{"formula": "InBN2", "sg": "P-4m2", "case": "-1.5% uniaxial strain along [001]", "xc": "HSE06", "calculated E_g (direct) [eV]": 2.100}
{"formula": "cubic indium monophosphide", "sg": "#216", "case": "+2.4% shear, axes [110] and [001]", "measured": "unstrained InP (cubic (-43m), F-43m): band gap = 1.35 eV", "xc": "HSE06", "calculated E_g (direct) [eV]": 1.307}